DFT results

[transition-state theory on optB88-vdW//r²SCAN+rVV10] bare ruthenium(0001), reaction Hf(OtBu)4 → C16H35HfO4* + H* (by C-H scission; Hf(OtBu)4 = tetrakis(tert-butoxo)hafnium) at a full inhibitor layer of butanethiol (bound by BuSH → C4H9S* + ½ H2; 5.7 per nm²), 1.57 nm² surface unit cell, gas-phase pressure of 10 Pa (remark: not checked against measurements; from a constrained structure, not a true saddle; the inhibitors move aside, over an unknown barrier; with estimated vibrations): Arrhenius activation energy of the reaction from the adsorbed state (250 °C) = 4.80 eV, log10 of the rate constant of the reaction from the adsorbed state in s⁻¹ (250 °C) = -34.9, log10 of the reaction probability per collision (250 °C) = -46.4
[PBEsol on HSE06 geometries] baddeleyite-type hafnium dioxide, pair made of the F interstitial and the H interstitial, charge +1, spin 1/2, about C1 symmetry, nucleus: F with 2 O at 2.12 to 2.29 Å and 3 Hf at 2.22 to 2.48 Å, part of the defect, 2.12 Å from the atom with the most spin (remark: in a test radical the isotropic part was over 25% off the all-electron value): isotropic ¹⁹F hyperfine coupling a = 260 MHz, axial ¹⁹F hyperfine coupling b (A∥ = a + 2b) = 168 MHz
[HSE06 on r²SCAN geometries] am-InGaZnO₄, O atom (bonded to 2 In and 2 Ga; 3.74 Å from the defect) at an O vacancy (charge 0; the missing O was bonded to 2 In, 1 Ga and 1 Zn; nearest metals In at 1.9 Å, Zn at 2.0 Å, Ga at 2.0 Å, In at 2.1 Å and Zn at 3.3 Å) (remark: such values missed their lab check; a learned potential made the glass): quadrupole coupling C_Q of ¹⁷O = 2.80 MHz
[r²SCAN+rVV10] amorphous SiO₂ with 4.1 OH/nm², reaction MoCl5 → MoCl4* + Cl*, surface cell area 1.45 nm² (remark: not checked against measurements; one patch of a glass that a learned potential made; the slab has a lower form): reaction energy (from the separated reactants to the adsorbed products) = -1.03 eV